{"formula": "tetragonal LaAg2Sn2", "sg": "I4/mmm, no. 139", "xc": "r2SCAN+SOC", "ΔEf [eV/atom]": -0.48}
{"formula": "tetragonal RbK4CuO2Se", "sg": "P4/mmm, no. 123", "xc": "r2SCAN+D4", "lowest zone-centre optic mode frequency (negative when imaginary) [1/cm]": 58.62, "average electronic part of the relative permittivity": 3.095, "direction-averaged n(0)": 1.759}
{"formula": "orthorhombic Hg4MgS4Te", "sg": "Imm2, no. 44", "xc": "DFT-LDA", "average volume per atom [Å³/atom]": 25.9}
{"formula": "tetragonal InAlBi2", "sg": "P-4m2, no. 115", "xc": "r²SCAN", "calculated band gap [eV]": 0.00}